Within scalar-relativistic CCSD(T), a free pair of neutral sulfur and manganese atoms (zero of energy at infinitely separated atoms, lowest electronic state obtained) (remark: not checked against measurements) is found to have an interatomic potential at 0.5 Å of 815.5 eV, an interatomic potential at 0.6 Å of 476.8 eV, an interatomic potential at 0.7 Å of 286.2 eV, an interatomic potential at 0.8 Å of 167.2 eV, an interatomic potential at 0.9 Å of 99.52 eV and an interatomic potential at 1 Å of 62.12 eV.
Within scalar-relativistic CCSD(T), an isolated pair of neutral P and Y atoms (lowest electronic state found, relative to the separate atoms) (remark: not checked against measurements) is found to have an interatomic potential at 0.25 Å of 6623.3 eV, an interatomic potential at 0.3 Å of 4317.0 eV, an interatomic potential at 0.35 Å of 2976.9 eV, an interatomic potential at 0.4 Å of 2149.5 eV, an interatomic potential at 0.45 Å of 1580.9 eV and an interatomic potential at 0.5 Å of 1156.6 eV.
a free pair of neutral phosphorus and tellurium atoms (zero of energy at infinitely separated atoms, lowest electronic state obtained) was studied in scalar-relativistic CCSD(T) (remark: not checked against measurements), where its interatomic potential at 0.45 Å equals 1938.2 eV, its interatomic potential at 0.5 Å equals 1447.3 eV, its interatomic potential at 0.6 Å equals 862.8 eV, its interatomic potential at 0.7 Å equals 522.0 eV, its interatomic potential at 0.8 Å equals 319.8 eV and its interatomic potential at 0.9 Å equals 203.7 eV.
Within scalar-relativistic Hartree-Fock, a free pair of neutral chlorine and niobium atoms (zero of energy at infinitely separated atoms, lowest electronic state obtained) (remark: not checked against measurements) is found to have an interatomic potential at 1.2 Å of 53.74 eV, an interatomic potential at 1.3 Å of 35.38 eV, an interatomic potential at 1.4 Å of 23.00 eV, an interatomic potential at 1.5 Å of 14.52 eV, an interatomic potential at 1.6 Å of 8.578 eV and an interatomic potential at 1.8 Å of 1.467 eV.
an isolated pair of neutral He and Y atoms (lowest electronic state found, relative to the separate atoms) was studied in scalar-relativistic r2SCAN (remark: not checked against measurements), where its interatomic potential at 3.5 Å equals 0.046 eV.
a free pair of neutral copper and technetium atoms (zero of energy at infinitely separated atoms, lowest electronic state obtained) was studied in scalar-relativistic LDA (remark: not checked against measurements), where its interatomic potential at 0.7 Å equals 558.0 eV, its interatomic potential at 0.8 Å equals 319.3 eV, its interatomic potential at 0.9 Å equals 190.7 eV, its interatomic potential at 1 Å equals 116.3 eV, its interatomic potential at 1.1 Å equals 71.25 eV and its interatomic potential at 1.2 Å equals 43.48 eV.
an isolated pair of neutral Ni and Tc atoms (lowest electronic state found, relative to the separate atoms) was studied in scalar-relativistic LDA (remark: not checked against measurements), where its interatomic potential at 0.7 Å equals 541.2 eV, its interatomic potential at 0.8 Å equals 304.3 eV, its interatomic potential at 0.9 Å equals 177.7 eV, its interatomic potential at 1 Å equals 105.2 eV, its interatomic potential at 1.1 Å equals 61.82 eV and its interatomic potential at 1.2 Å equals 35.50 eV.
a free pair of neutral tin and mercury atoms (zero of energy at infinitely separated atoms, lowest electronic state obtained) was studied in scalar-relativistic PBE0 (remark: not checked against measurements), where its interatomic potential at 0.9 Å equals 526.3 eV, its interatomic potential at 1 Å equals 336.1 eV, its interatomic potential at 1.1 Å equals 219.2 eV, its interatomic potential at 1.2 Å equals 143.7 eV, its interatomic potential at 1.3 Å equals 93.50 eV and its interatomic potential at 1.4 Å equals 60.68 eV.
Within scalar-relativistic Hartree-Fock, a free pair of neutral arsenic and bromine atoms (zero of energy at infinitely separated atoms, lowest electronic state obtained) (remark: not checked against measurements) is found to have an interatomic potential at 2 Å of -0.241 eV and an interatomic potential at 2.2 Å of -1.217 eV.
a free pair of neutral gallium and niobium atoms (zero of energy at infinitely separated atoms, lowest electronic state obtained) was studied in scalar-relativistic ωB97M-V (remark: not checked against measurements), where its interatomic potential at 0.3 Å equals 8115.2 eV, its interatomic potential at 0.35 Å equals 5471.2 eV, its interatomic potential at 0.4 Å equals 3788.4 eV, its interatomic potential at 0.45 Å equals 2704.8 eV, its interatomic potential at 0.5 Å equals 1995.7 eV and its interatomic potential at 0.6 Å equals 1075.0 eV.
an isolated pair of neutral Sc and Tl atoms (lowest electronic state found, relative to the separate atoms) was studied in scalar-relativistic ωB97M-V (remark: not checked against measurements; lacks spin-orbit coupling, which matters here), where its interatomic potential at 1 Å equals 182.6 eV, its interatomic potential at 1.1 Å equals 121.4 eV, its interatomic potential at 1.2 Å equals 82.20 eV, its interatomic potential at 1.3 Å equals 56.39 eV, its interatomic potential at 1.4 Å equals 38.97 eV and its interatomic potential at 1.5 Å equals 27.04 eV.
the isolated neutral Te–Te diatomic system (zero of energy at infinitely separated atoms, lowest electronic state obtained) was studied in scalar-relativistic r2SCAN (remark: not checked against measurements), where its interatomic potential at 2.4 Å equals -2.893 eV.
Within scalar-relativistic PBE0, a free pair of neutral lithium and niobium atoms (zero of energy at infinitely separated atoms, lowest electronic state obtained) (remark: not checked against measurements) is found to have an interatomic potential at 0.1 Å of 8466.2 eV, an interatomic potential at 0.125 Å of 5850.0 eV, an interatomic potential at 0.15 Å of 4231.8 eV, an interatomic potential at 0.2 Å of 2460.6 eV, an interatomic potential at 0.25 Å of 1593.7 eV and an interatomic potential at 0.3 Å of 1101.5 eV.
a free pair of neutral hydrogen and barium atoms (zero of energy at infinitely separated atoms, lowest electronic state obtained) was studied in scalar-relativistic r2SCAN (remark: not checked against measurements), where its interatomic potential at 0.6 Å equals 92.04 eV, its interatomic potential at 0.7 Å equals 57.90 eV, its interatomic potential at 0.8 Å equals 36.83 eV, its interatomic potential at 0.9 Å equals 23.64 eV, its interatomic potential at 1 Å equals 15.23 eV and its interatomic potential at 1.1 Å equals 9.720 eV.
an isolated pair of neutral Co and Pd atoms (lowest electronic state found, relative to the separate atoms) was studied in scalar-relativistic LDA (remark: not checked against measurements), where its interatomic potential at 0.7 Å equals 555.1 eV, its interatomic potential at 0.8 Å equals 318.4 eV, its interatomic potential at 0.9 Å equals 190.2 eV, its interatomic potential at 1 Å equals 116.0 eV, its interatomic potential at 1.1 Å equals 70.78 eV and its interatomic potential at 1.2 Å equals 42.57 eV.
Within scalar-relativistic MP2, a free pair of neutral neon and potassium atoms (zero of energy at infinitely separated atoms, lowest electronic state obtained) (remark: not checked against measurements) is found to have an interatomic potential at 2.6 Å of 0.160 eV, an interatomic potential at 2.8 Å of 0.106 eV and an interatomic potential at 3 Å of 0.077 eV.